DFT results

| Crystal | Case | Theory | Remark | Reaction barrier [eV] | Reverse reaction barrier relative to the adsorbed product state [eV] |
|---|---|---|---|---|---|
| α-cristobalite SiO2(101) terminated by 4.9 non-geminal single silanol groups per nm² | reaction O-Si(OEt)3* → O-SiH(OEt)2* + MeCH=O (β-hydride elimination; following O-H* + Si(OEt)4 → O-Si(OEt)3* + EtOH; the grafted Si is bonded to one O of the surface), slab model with a 1.63 nm² lateral cell | r2SCAN+rVV10 | not checked against measurements | 3.20 | 1.27 |